DFT results

formula & symmetry & case & method & remark & result \\
\hline
PbSi3Ge4 & P-4m2 & - & PBEsol & doubtful & density of states within about 0.2 eV of the Fermi level 0.055 states/eV per atom \\
TiW & Cmmm & (001) plane strained biaxially by -2% & PBEsol & - & density of states within about 0.2 eV of the Fermi level 1.393 states/eV per atom; mean Fermi velocity 4.084 10⁵ m/s; energy relative to the unstrained cell 12.16 meV/atom; mean in-plane stress, positive in tension -6.727 GPa \\
NbTiSe$_3$Te & P3m1 & (0001) plane strained biaxially by +0.75% & r²SCAN+rVV10 & doubtful: the average over energy may be far from the value at the Fermi level itself, and can even change the other way & density of states within about 0.2 eV of the Fermi level 0.791 states/eV per atom \\
HfZrTaS$_6$ & - & free-standing 2D crystal, +3% in-plane biaxial strain & PBEsol & - & density of states within about 0.2 eV of the Fermi level 0.408 states/eV per atom \\